DFT results

rev-vdW-DF2 run on AlH2F adsorbate on D0₂₃-type ZrAl3(110), Al termination (remark: this method missed its lab check on binding energies) finished: ΔG_ads (harmonic approximation, 200 °C, 10 Pa) = -0.76 eV, ΔG_ads (harmonic approximation, 300 °C, 10 Pa) = -0.50 eV, ΔG_ads (harmonic approximation, 400 °C, 10 Pa) = -0.24 eV